Ag-Cu compound Ag$_2$Cu$_3$ (space group P4/nmm, #129), cadmium on the silver site (13-fold site), substitution level 1/16 by BEEF-vdW → density of states within about 0.4 eV of the Fermi energy 0.301 states/eV per atom
CaNi2O5 (space group Cmcm) by r2SCAN (remark: not the ground state) → density of states within about 0.4 eV of the Fermi energy 0.279 states/eV per atom, spin polarization P close to the Fermi level -2.93 %, largest local magnetic moment (spin contribution) 1.126 μB
Ti-Ni-Cu compound TiNi$_2$Cu (space group Pmmn, #59), magnesium on the titanium site, substitution level 1/8 by PBEsol → density of states within about 0.4 eV of the Fermi energy 0.581 states/eV per atom
Sc$_8$As$_4$S$_3$ (space group C2/m, #12), titanium on the scandium site (next to 2 As and 3 S), substitution level 1/16 by PBEsol → density of states within about 0.4 eV of the Fermi energy 0.429 states/eV per atom
YRhAl5 (space group P4/mmm), neutral Rh vacancy, 56-atom cell by vdW-DF3-opt2 (remark: doubtful) → density of states within about 0.4 eV of the Fermi energy 0.272 states/eV per atom
SrRh6SiAs3 (space group P-6m2), neutral Rh interstitial, 33-atom cell by HISS → density of states within about 0.4 eV of the Fermi energy 0.272 states/eV per atom
V5Pd (space group C2/m) by HSEsol → density of states within about 0.4 eV of the Fermi energy 0.628 states/eV per atom
Mo-Ru-Fe compound Mo$_3$RuFe$_8$ (space group P3m1, #156), neutral molybdenum vacancy (next to 12 Fe, 1 Mo and 3 Ru), simulation box of 36 atoms by PBEsol (remark: doubtful) → density of states within about 0.4 eV of the Fermi energy 1.224 states/eV per atom